Relaxed structures from a DFT study of the aqueous oxidation of the Si-Ge bond of Si(OH)3-Ge(SiH3)3 (a cluster model of SiGe) by H2O2; 3 further explicit waters, multistep oxidation

They can include metastable forms and fragments. Learned potentials proposed many of the starting structures.

The reactants' complex (1 Ge, 20 H, 8 O and 4 Si atoms, singlet), relaxed in B3LYP-D4 in a continuum of water:
33
pbc="F F F"
O -2.031 0.156 -0.046
Si -0.409 -0.008 0.105
O 0.033 -1.532 0.534
O 0.26 0.343 -1.373
Ge 0.32 1.514 1.777
Si -0.728 3.631 1.429
Si -0.225 0.666 3.942
Si 2.689 1.732 1.559
O -0.876 -0.676 -3.616
O -1.088 -2.045 -3.223
O 0.979 -2.899 -1.622
O 2.679 -0.728 -1.795
O -3.275 -1.689 -1.657
H -2.522 -0.489 -0.613
H 0.379 -2.129 -0.177
H 1.209 0.067 -1.51
H -0.451 4.12 0.053
H -2.2 3.511 1.598
H -0.225 4.641 2.396
H -1.693 0.462 4.062
H 0.207 1.611 5.005
H 0.452 -0.638 4.169
H 3.249 2.594 2.632
H 3.03 2.336 0.244
H 3.338 0.396 1.642
H -0.455 -0.275 -2.808
H -1.921 -1.994 -2.681
H 1.108 -3.858 -1.673
H 0.257 -2.68 -2.261
H 3.276 -0.682 -1.032
H 2.272 -1.623 -1.752
H -3.584 -2.473 -1.174
H -4.055 -1.361 -2.135

The products' complex (1 Ge, 20 H, 8 O and 4 Si atoms, singlet), relaxed in B3LYP-D4 in a continuum of water:
33
pbc="F F F"
O 0.863 1.774 1.883
Si 1.387 0.246 1.622
O 1.657 -0.463 3.075
O 2.837 0.175 0.879
Ge -1.568 -0.489 0.598
Si -2.371 1.234 2.069
Si -2.196 -2.697 1.294
Si -1.955 -0.027 -1.724
O 2.635 1.408 -1.531
O 0.286 -0.566 0.73
O 1.252 -2.359 -1.106
O 0.687 3.057 -0.485
O 1.817 -0.609 -3.114
H 0.722 2.32 1.064
H 0.908 -0.584 3.677
H 0.917 -1.749 -0.406
H -2.079 2.589 1.543
H -1.79 1.069 3.424
H -3.846 1.06 2.153
H -1.742 -2.919 2.691
H -3.67 -2.858 1.222
H -1.546 -3.694 0.406
H -3.414 0.139 -1.945
H -1.454 -1.143 -2.564
H -1.254 1.226 -2.103
H 3.415 1.826 -1.926
H 1.555 -1.289 -2.441
H 0.523 -2.977 -1.266
H -0.155 2.891 -0.934
H 1.352 2.519 -0.978
H 2.879 0.604 -0.014
H 2.339 0.709 -2.176
H 1.01 -0.423 -3.617

An intermediate (1 Ge, 20 H, 8 O and 4 Si atoms, singlet), relaxed in B3LYP-D4 in a continuum of water:
33
pbc="F F F"
O -0.043 0.407 1.376
Si 0.465 0.087 -0.304
O 0.729 1.747 -0.484
O 1.812 -0.799 0.229
Ge -1.633 -1.043 -0.799
Si -3.447 0.048 0.311
Si -1.534 -3.271 0.063
Si -2.149 -1.21 -3.122
O 2.085 0.203 -2.512
O 0.763 -0.271 -2.035
O 1.528 1.617 2.893
O 3.437 0.006 2.249
O 1.685 3.597 1.25
H -0.353 -0.378 1.851
H 1.062 1.976 -1.365
H 0.816 1.101 2.294
H -3.35 -0.12 1.787
H -4.766 -0.494 -0.119
H -3.446 1.508 0.021
H -0.478 -4.056 -0.633
H -1.204 -3.256 1.515
H -2.822 -3.999 -0.1
H -3.529 -1.729 -3.342
H -1.212 -2.131 -3.818
H -2.066 0.12 -3.784
H 1.839 0.612 -3.36
H 1.653 2.489 2.38
H 2.376 1.067 2.743
H 4.229 0.421 1.874
H 2.919 -0.331 1.471
H 2.307 -1.227 -0.486
H 1.289 3.006 0.557
H 1.035 4.302 1.396

An intermediate (1 Ge, 20 H, 8 O and 4 Si atoms, singlet), relaxed in B3LYP-D4 in a continuum of water:
33
pbc="F F F"
O 0.427 2.251 -0.087
Si 0.241 0.599 -0.187
O 1.548 -0.289 0.366
O -0.276 0.806 1.75
Ge -1.872 -0.502 -0.497
Si -3.575 0.521 0.829
Si -1.599 -2.762 0.234
Si -2.538 -0.537 -2.788
O 1.768 0.977 -2.387
O 0.497 0.414 -1.914
O 1.376 2.238 3.178
O 3.427 1.05 1.86
O 3.024 -1.38 -1.711
H 0.701 2.659 -0.921
H 2.061 -0.756 -0.331
H 0.336 1.397 2.305
H -3.508 2.002 0.717
H -3.425 0.156 2.263
H -4.928 0.088 0.386
H -2.864 -3.536 0.127
H -0.566 -3.448 -0.588
H -1.156 -2.796 1.654
H -3.919 -1.077 -2.927
H -1.632 -1.396 -3.595
H -2.528 0.832 -3.366
H 2.358 0.189 -2.322
H 1.338 3.182 2.957
H 2.219 1.904 2.775
H 2.797 0.508 1.324
H 3.92 0.411 2.396
H -0.362 -0.027 2.241
H 2.727 -2.198 -2.142
H 3.982 -1.478 -1.6
